Simulation summary

Compound  Theory  Depth of the (+/−) level [eV]  Effective electron correlation energy U [eV]  Energy for optical ionization [eV]
Sn in Al24Ga24N48 at −1% strain  VASP (PBEsol, Makov-Payne)  -0.220  0.526  1.01